Computed values

Within r²SCAN, Ba2WMoO6 [Fm-3m] is found to have a largest atomic magnetic moment of 1.33 Bohr magnetons, a volume magnetization μ0M of 0.17 T, a Fermi-level spin polarization magnitude of 100 % and an E(lowest non-FM order) − E(FM) of 99 meV per magnetic atom.
Nb9Cu [R-3m] was studied in r²SCAN, where its K0 equals 170 GPa, its G-modulus equals 13 GPa and its modulus of elasticity in tension equals 39 GPa.